Simulation summary

Calculations on a neutral O vacancy (on the site with bonds of Hf 2.04, Hf 2.05, Hf 2.14 Å) in HfO2 (monoclinic, charge 0) with RPA+ on HSE06's orbitals (remark: this method missed its lab check) yield an E$_{form}$ vs. ½ O$_{2}$(g) of 6.94 eV.

Calculations on interstitial O in Zn4B6O13 (I-43m) (in the growth that favours it most) with r2SCAN with HSE06 band edges yield a formation energy (charge +2, Fermi level at VBM) of 2.51 eV, a formation energy (charge +1, Fermi level at VBM) of 1.93 eV, a formation energy (charge 0, Fermi level at VBM) of 3.03 eV, a formation energy (charge -1, Fermi level at VBM) of 6.19 eV and a formation energy (charge -2, Fermi level at VBM) of 10.38 eV.